We ran LDA on r2SCAN+rVV10 geometries on a short-circuited TaC(111)/Al0.75Sc0.25N(0001)/TaC(111) capacitor with a wurtzite film and C-terminated electrodes (ferroelectric: 8 cation layers, single domain, ordering: zigzag minority-cation chains, electrodes: rock-salt TaC strained to the ferroelectric, interfaces: abrupt) (remark: the same calculation in HSE06 missed its lab check) and found that its electron barrier (interface that the polarization points away from) is 1.73 eV, its electron barrier (interface that the polarization points toward) is 2.41 eV, its hole barrier (interface that the polarization points away from) is 1.90 eV and its hole barrier (interface that the polarization points toward) is 1.23 eV.

When the [110] asymmetric tilt GB, 45.0°, (-2 2 7)/(-5 5 3), in fcc Cu is calculated with r²SCAN (remark: not checked against measurements; a lower structure may exist; may depend on the cell's size), the grain boundary energy is 0.77 J/m².

When the gas-phase reaction ReCp(C2H4)(CO)2 → ReCp(C2H4)(CO) + CO is calculated with r2SCAN-D4//PBE0-D3(BJ) (remark: not checked against measurements), the bond dissociation enthalpy at 298 K is 270.5 kJ/mol.

When ZrO2:Pb (Pca2₁, 3.12% cation-site substitution, 1.56% of O sites vacant for charge balance) (fully relaxed Zr31PbO63 supercell, one special quasi-random structure) is calculated with r²SCAN, the mean static permittivity (at fixed strain) is 26.3, the static permittivity along the long axis a (at fixed strain) is 22.5, the static permittivity along b (at fixed strain) is 27.7 and the static permittivity along the polar axis c (at fixed strain) is 28.8.

When the reaction EtCpH* → (EtCp)* + H* on Al/Co-terminated CoAl(110) (EtCpH: 1-ethylcyclopentadiene) is calculated with r2SCAN+rVV10//rev-vdW-DF2 (remark: the same calculation in rev-vdW-DF2 missed its lab check; the slab's lower magnetic state isn't used), the activation barrier from the adsorbed reactant is 0.73 eV and the energy of the transition state relative to the gas-phase reactant is -1.66 eV.

When Sn on Ga's site next to a vacancy of Zn in InGaZnO4 (P2/m) (Ga and Zn ordered in rows, charge 0, spin 1/2, about C1 symmetry, nucleus: In with 6 O at 2.13 to 2.22 Å, 2.22 Å from the atom with the most spin, the lower in isotropic coupling's size of 2 such) is calculated with r2SCAN on HSE06 geometries (remark: this charge is never the stable one; the isotropic part lacks core polarization), the isotropic ¹¹⁵In hyperfine coupling a is -170 MHz and the axial ¹¹⁵In hyperfine coupling b (A∥ = a + 2b) is 1.18 MHz.

We ran PBEsol on a 2-atom Co cluster on Si(111), with one H on each top Si atom (lowest form found, including any reaction with the surface) (remark: the same calculation in r2SCAN+rVV10 missed its lab check; it reacts with the surface, and a lower structure may well be missing) and found that its energy per atom relative to the bulk metal is 1.19 eV and its binding energy per atom against free atoms (positive if bound) is 4.63 eV.

When the gas-phase ion-pair formation e⁻ + ReBr3 → ReBr2⁺ + Br⁻ + e⁻ is calculated with r2SCAN-D4//ωB97X-D3(BJ) (remark: not checked against measurements), the thermochemical threshold energy at 0 K is 8.10 eV.